{"compound": "YAlF6", "space_group": "Fm-3m", "method": "BLYP", "static εr": 5.5}
{"compound": "NaTlCu2Te2", "space_group": "No. 164", "method": "GGA-PBEsol", "remark": "doubtful", "static εr": 19.5}